Computed values

According to r²SCAN+U, LiAlVF6 (P-31c) has a largest sphere-integrated spin magnetic moment of 2.28 Bohr magnetons.
According to r2SCAN, La2Pt4Ge3As (P-4m2) has a reflectance at 450 nm of 41 %, a reflectance at 550 nm of 49 %, a reflectance at 633 nm of 49 % and a reflectance at 650 nm of 50 %.